First-principles data

crystal; system; method; remark; Arrhenius activation energy of the reaction from the adsorbed state (250 °C) [eV]; log10 of the rate constant of the reaction from the adsorbed state in s⁻¹ (250 °C); log10 of the reverse rate constant in s⁻¹ (250 °C); log10 of the forward rate per site in s⁻¹, ignoring the reverse reaction (250 °C)
a-SiO2 slab with 4.1 surface OH per nm²; "reaction O-H* + Ru(C6H6)(chd) → O-Ru(C6H6)(chd·H)* (Ru(C6H6)(chd) = (benzene)(1,3-cyclohexadiene)ruthenium) at a full inhibitor layer of (dimethylamino)trimethylsilane (bound by SiMe3(NMe2) + H* → SiC3H9* + C2H7N; 2.8 per nm²), 1.45 nm² slab cell, gas phase at 10 Pa"; transition-state theory on HSE06-D3(BJ)//r²SCAN+rVV10; "not checked against measurements; a spectator ligand has slipped on or left its metal; one patch of a glass that a learned potential made; the slab has a lower form; with estimated vibrations"; 3.67; -22.8; 8.9; -31.1